Simulation summary

According to BEEF-vdW, Sn4S5Se3 [P3m1] (remark: doubtful: it relaxed to a cell whose proportions differ from the given one's by over 8%) has a directionally averaged hole effective mass (harmonic mean) of 0.751 mₑ. According to HISS, Fr2MnI6 [Fm-3m] (remark: doubtful) has a directionally averaged hole effective mass (harmonic mean) of 0.811 mₑ.